DFT results

CoO (cobalt(II) oxide) in R3m
functional: RPBE//rev-vdW-DF2
remark: not checked against measurements; has imaginary modes; open d shells are described poorly without a U
harmonic enthalpy of formation at 298 K (from solid Co and O2 gas at 1 bar): -0.618 eV/atom